Calculated properties

1. α-germanium selenide, O at the Se position (OSe), 1 out of 16: LAK (remark: doubtful: it includes the strain energy of another functional's geometry) energy of substitution -1.52 eV
2. rhombohedral C4NTi5 (#166), P at the N position (PN), 1 out of 4: GGA-PBEsol energy of substitution 3.38 eV
3. orthorhombic Ca3OSi (#74), Pt at the Ca position (PtCa) (11-fold site), 1 out of 18: HSE (remark: doubtful: it includes the strain energy of another functional's geometry) energy of substitution 1.40 eV
4. Y9In3O2 (P-3m1), Pb substituting for In (site 1 of 2), 1 in 6: r²SCAN energy of substitution 0.17 eV
5. orthorhombic AsCu3S4 (#31), Mo at the As position (MoAs), 1 out of 4: GGA-PBEsol energy of substitution -0.91 eV
6. orthorhombic CdGeO4Zn (#24), Sn at the Ge position (SnGe), 1 out of 4: PET-MAD-S 1.6 (machine-learned potential) energy of substitution 1.14 eV
7. cubic HfPd3 (#221), Zr at the Hf position (ZrHf), 1 out of 8: r²SCAN energy of substitution 0.19 eV
8. monoclinic ordered Cs0.5K1.5MgPb (#6), Li at the Mg position (LiMg), 1 out of 8: PET-OMAD-S+D3(BJ) (machine-learned potential) energy of substitution 0.08 eV